Computed values

| Compound | Symmetry | Case | Method | Result | observed |
|---|---|---|---|---|---|
| wurtzite GaN | - | +2% equibiaxial strain in (0001) | DFT (PBE) | theoretical lowest direct band-gap energy E_dir 1.470 eV | unstrained GaN (hexagonal, P63mc): band gap = 3.45 eV |
| CaZrC₄ | P2/m, #10 | P-1 chemical order, 67% hetero-pairs | DFT (PBEsol) | electronic density of states near the Fermi level (within about 0.4 eV) 0.257 states/eV per atom; energy per atom referenced to the C2/m atomic arrangement 92.98 meV per atom | - |
| IrAgGa₆ | P-6m2, #187 | pressure: 2 GPa | DFT (PBEsol) | electronic density of states near the Fermi level (within about 0.2 eV) 0.391 states/eV per atom | - |
| cubic HfO₂ | - | - | DFT-LDA | bulk modulus K 290 GPa | HfO2 (PbCl2 type, Pnma): bulk modulus = 340 GPa |